[optB86b-vdW] YbCsS₂ [P6₃/mmc, no. 194], Se_S center, site fraction 1/16 (remark: doubtful: it includes the strain energy of another functional's geometry): ΔE_sub = 0.58 eV
[PBEsol] PtCuSrGe₂ (100) surface [I-4m2, no. 119], slab thickness = 12.9 Å: electronic density of states near the Fermi level (within about 0.2 eV) = 0.458 states/eV per atom
[HSE06] Ni4Al, (001) film, about 7 Å thick, with Ga for the outermost Al (remark: doubtful: the cells may be in different spin or electronic states, so their differences needn't come from the stated change): work function = 4.46 eV
[HISS] SnCdGe₂O₆ (001) surface [C2/c, no. 15], slab thickness = 7.9 Å (remark: doubtful: it includes the strain energy of another functional's geometry): γ_surf = 0.94 J/m²